Relaxed structures from a DFT study of the reaction HCOOH* → HCO* + OH* on Ir(111) precovered with 7.8 Cl per nm²

They can include metastable forms and reference structures, such as a clean host or a free molecule. Learned potentials proposed many of the starting structures, and made any amorphous part.

A slab (Cl8Ir96), relaxed in rev-vdW-DF2 with the first 64 atoms held:
104
Lattice="10.9144 0 0 -5.4572 9.4522 0 0 0 27.5" pbc="T T F"
Ir 1.364 0.788 6
Ir 4.093 0.788 6
Ir 6.822 0.788 6
Ir 9.55 0.788 6
Ir 0 3.151 6
Ir 2.729 3.151 6
Ir 5.457 3.151 6
Ir 8.186 3.151 6
Ir -1.364 5.514 6
Ir 1.364 5.514 6
Ir 4.093 5.514 6
Ir 6.822 5.514 6
Ir -2.729 7.877 6
Ir 0 7.877 6
Ir 2.729 7.877 6
Ir 5.457 7.877 6
Ir 0 0 8.228
Ir 2.729 0 8.228
Ir 5.457 0 8.228
Ir 8.186 0 8.228
Ir -1.364 2.363 8.228
Ir 1.364 2.363 8.228
Ir 4.093 2.363 8.228
Ir 6.822 2.363 8.228
Ir -2.729 4.726 8.228
Ir 0 4.726 8.228
Ir 2.729 4.726 8.228
Ir 5.457 4.726 8.228
Ir -4.093 7.089 8.228
Ir -1.364 7.089 8.228
Ir 1.364 7.089 8.228
Ir 4.093 7.089 8.228
Ir 0 1.575 10.456
Ir 2.729 1.575 10.456
Ir 5.457 1.575 10.456
Ir 8.186 1.575 10.456
Ir -1.364 3.938 10.456
Ir 1.364 3.938 10.456
Ir 4.093 3.938 10.456
Ir 6.822 3.938 10.456
Ir -2.729 6.301 10.456
Ir 0 6.301 10.456
Ir 2.729 6.301 10.456
Ir 5.457 6.301 10.456
Ir -4.093 8.665 10.456
Ir -1.364 8.665 10.456
Ir 1.364 8.665 10.456
Ir 4.093 8.665 10.456
Ir 1.364 0.788 12.684
Ir 4.093 0.788 12.684
Ir 6.822 0.788 12.684
Ir 9.55 0.788 12.684
Ir 0 3.151 12.684
Ir 2.729 3.151 12.684
Ir 5.457 3.151 12.684
Ir 8.186 3.151 12.684
Ir -1.364 5.514 12.684
Ir 1.364 5.514 12.684
Ir 4.093 5.514 12.684
Ir 6.822 5.514 12.684
Ir -2.729 7.877 12.684
Ir 0 7.877 12.684
Ir 2.729 7.877 12.684
Ir 5.457 7.877 12.684
Ir 4.106 2.347 14.876
Ir 1.369 2.36 14.877
Ir 6.833 2.356 14.942
Ir 9.544 2.372 14.919
Ir -2.718 4.718 14.877
Ir 0.01 4.737 14.873
Ir 2.746 4.729 14.918
Ir 5.455 4.721 14.881
Ir -4.084 7.094 14.878
Ir -1.356 7.093 14.941
Ir 4.091 7.085 14.94
Ir -2.729 9.435 14.919
Ir 5.445 9.447 14.873
Ir 1.376 7.096 14.979
Ir 0.013 9.439 14.974
Ir 2.722 9.449 14.974
Ir 0.028 1.596 17.043
Ir 2.696 1.578 17.038
Ir 1.389 3.902 17.038
Ir 6.85 3.928 17.046
Ir -2.722 6.314 17.041
Ir 5.456 6.284 17.04
Ir 5.444 1.577 17.098
Ir 8.213 1.606 17.138
Ir -1.307 3.933 17.085
Ir 4.083 3.895 17.083
Ir 0.011 6.28 17.1
Ir 2.761 6.261 17.143
Ir -4.108 8.695 17.084
Ir -1.397 8.661 17.143
Ir 4.115 8.671 17.099
Ir 1.373 8.662 17.191
Cl 6.83 5.513 18.982
Cl 4.672 2.628 19.133
Cl -0.504 5.088 19.135
Cl 5.417 8.831 19.131
Cl 8.432 1.98 19.412
Cl 2.978 5.894 19.416
Cl -1.813 8.661 19.417
Cl 1.382 8.664 19.466
